DFT results

cubic YNaRbCsCl6 [F-43m, No. 216], -2.4% (001) biaxial strain, out-of-plane dimension fixed / GGA-PBEsol / mean NN distance 2.797 Å / minimum distance from Rb to its nearest neighbors 3.661 Å / distance from rubidium to the furthest atom in its first coordination sphere 3.706 Å
rhombohedral YRbS2 [R-3m, No. 166], applied [11-20]–[0001] shear of +3.6% / r2SCAN meta-GGA / mean NN distance 2.881 Å / minimum distance from Y to its nearest neighbors 2.757 Å / distance from yttrium to the furthest atom in its first coordination sphere 2.783 Å
CaCu4As2 [P42/mnm], on the lattice of CaCu4P2 / r2SCAN meta-GGA / mean NN distance 2.465 Å / As-site bond length averaged over the 6 nearest neighbours 2.404 Å
orthorhombic PdCoFe2 [Cmmm, No. 65], +1.5% (001) biaxial strain, out-of-plane dimension fixed / GGA-PBEsol / mean NN distance 2.452 Å / minimum distance from Pd to its nearest neighbors 2.624 Å / distance from palladium to the furthest atom in its first coordination sphere 3.212 Å
tetragonal Sn4GeTe5 [I4, No. 79], +3% (001) biaxial strain, out-of-plane dimension fixed / r2SCAN meta-GGA / mean NN distance 2.946 Å / minimum distance from Te to its nearest neighbors 2.756 Å / distance from tellurium to the furthest atom in its first coordination sphere 3.618 Å
trigonal InNiTlF6 [P312, No. 149] / r2SCAN meta-GGA (remark: doubtful: two programs disagree under PBEsol) / mean NN distance 2.106 Å / In-site bond length averaged over the 6 nearest neighbours 2.095 Å
tetragonal IrMn3 [I4/mmm, No. 139], +2.4% (001) biaxial strain, out-of-plane dimension fixed / GGA-PBEsol / mean NN distance 2.531 Å / minimum distance from Ir to its nearest neighbors 2.553 Å / distance from iridium to the furthest atom in its first coordination sphere 2.588 Å
cubic Y4CaSrO8 [F-43m, No. 216], -2.4% (001) biaxial strain, out-of-plane dimension fixed / r2SCAN meta-GGA / mean NN distance 2.255 Å / minimum distance from Sr to its nearest neighbors 2.342 Å / distance from strontium to the furthest atom in its first coordination sphere 2.342 Å
La2AsBi [P4/mmm], on the lattice of Y2AsBi / r2SCAN meta-GGA / mean NN distance 3.043 Å / La-site bond length averaged over the 6 nearest neighbours 3.044 Å
Ba7ScBi2O2 [I4/mmm], on the lattice of Ba7GaBi2O2 / r2SCAN meta-GGA / mean NN distance 2.958 Å / Sc-site bond length averaged over the 12 nearest neighbours 3.927 Å
tetragonal Mn2NbTi [P4/mmm, No. 123], cell parameters taken from HfNbMn2 / GGA-PBEsol / mean NN distance 2.657 Å / Ti-site bond length averaged over the 8 nearest neighbours 2.657 Å
InGa3N3Sb [Cm], on the lattice of InAl3N3Sb / r2SCAN meta-GGA / mean NN distance 2.057 Å / Ga-site bond length averaged over the 3 nearest neighbours 1.905 Å
rhombohedral Ga5In2PSb6 [R3m, No. 160], cell parameters taken from In2Ga5PAs6 / r2SCAN meta-GGA / mean NN distance 2.467 Å / Sb-site bond length averaged over the 4 nearest neighbours 2.526 Å
HgCd2Te3 [Cm], on the lattice of HgZn2Te3 / GGA-PBEsol / mean NN distance 2.686 Å / Cd-site bond length averaged over the 4 nearest neighbours 2.685 Å
Hf3Fe4Sn [R-3m], on the lattice of Hf3Fe4Al / r2SCAN meta-GGA / mean NN distance 2.622 Å / Sn-site bond length averaged over the 8 nearest neighbours 2.663 Å
D0a Pt3Nb, +1% (001) biaxial strain, out-of-plane dimension fixed / r2SCAN meta-GGA / mean NN distance 2.793 Å / minimum distance from Pt to its nearest neighbors 2.793 Å / distance from platinum to the furthest atom in its first coordination sphere 2.857 Å
monoclinic As4Se2S3 [C2/c, No. 15], -3.6% [100] uniaxial strain, lateral dimensions fixed / r2SCAN+D3(BJ) / mean NN distance 2.298 Å / minimum distance from Se to its nearest neighbors 2.353 Å / distance from selenium to the furthest atom in its first coordination sphere 2.442 Å
trigonal Cu3Ag2Ru [P3m1, No. 156], +2.4% (0001) biaxial strain, out-of-plane dimension fixed / GGA-PBEsol / mean NN distance 2.622 Å / minimum distance from Ag to its nearest neighbors 2.738 Å / distance from silver to the furthest atom in its first coordination sphere 2.869 Å
rhombohedral AlIn3As4 [R-3m, No. 166], cell parameters taken from In3AlP4 / r2SCAN meta-GGA / mean NN distance 2.670 Å / As-site bond length averaged over the 6 nearest neighbours 2.696 Å
ZrPt2SSe5 [P3m1], on the lattice of VPt2SSe5 / rev-vdW-DF2 / mean NN distance 2.537 Å / Zr-site bond length averaged over the 6 nearest neighbours 2.625 Å
trigonal SnHf2SSe5 [P3m1, No. 156], +2% (0001) biaxial strain, out-of-plane dimension fixed / HSE06+D3 / mean NN distance 2.662 Å / minimum distance from Se to its nearest neighbors 2.677 Å / distance from selenium to the furthest atom in its first coordination sphere 2.700 Å
Pd2Si5GeP4 [P1], -4.5% uniaxial strain along [010], other dimensions held / HSE06 hybrid DFT / mean NN distance 2.257 Å / minimum distance from Si to its nearest neighbors 2.203 Å / distance from silicon to the furthest atom in its first coordination sphere 2.435 Å
tetragonal Pd5MnIn4 [P4/mmm, No. 123], cell parameters taken from Mg4MnPd5 / r2SCAN meta-GGA / mean NN distance 2.717 Å / first-shell ⟨d⟩ at the In site 2.889 Å
rhombohedral Ni4Co [R-3m, No. 166], +2.4% [0001] uniaxial strain, lateral dimensions fixed / GGA-PBEsol / mean NN distance 2.446 Å / minimum distance from Co to its nearest neighbors 2.446 Å / distance from cobalt to the furthest atom in its first coordination sphere 2.475 Å